1. ordered Zr₀.₅Hf₀.₅S₁.₅Te₀.₅ [Cm]: TM (remark: doubtful: it includes the strain energy of another functional's geometry) formation energy from the elements -1.46 eV per atom
2. MoRh₂Co [Amm2]: PBEsol+DMFT largest persistent d-electron local moment in the paramagnet 0.473 μB, maximum short-time (τ = 0) d-shell moment 1.796 μB, mass enhancement factor 1.508
3. Fe₄CoAl, (110) film, about 8 Å thick: r2SCAN meta-GGA electronic DOS in a window of about ±0.2 eV centered on the Fermi energy 0.519 states/eV per atom, spin polarization near the Fermi level -40.38 %, maximum atom-resolved spin moment 2.978 μB
4. Co2NiCu5 [Pmm2], neutral Co-on-Cu antisite (site 4 of 5), 32-atom cell: DFT-LDA electronic DOS in a window of about ±0.4 eV centered on the Fermi energy 0.878 states/eV per atom, spin polarization near the Fermi level -49.42 %, net μ_spin per cell 14.64 μB, maximum atom-resolved spin moment 1.524 μB
5. LaCu6In6 [C2/m], Au substituting for Cu (site 1 of 2), 1 in 12: HSE06 hybrid DFT (remark: doubtful: it includes the strain energy of another functional's geometry) substitutional energy -0.54 eV
6. VSn₃SSe₇ [Pm], sheet, 1 layer: DFT-LDA net magnetization 0.07 μB/atom
7. Al₃As₂Sb [Pmn2₁]: r2SCAN meta-GGA calculated min. direct gap 1.008 eV
8. Ge₃Se₂Te [P3m1], Cl_Se (site 1 of 2), 1 in 8: r²SCAN+rVV10 unit-cell edge length a 4.021 angstrom, cell parameter along the c axis 10.55 angstrom, average nearest-neighbor distance at the 3-coordinate dopant site 2.814 angstrom, relative variation of the volume per atom 0.824 %